DFT results

Crystal	System	Functional	Remark	(+/0) donor level below the conduction band [eV]
3C-CSi	niobium incorporated on the silicon sublattice	HSE06	further charges may be stable	0.04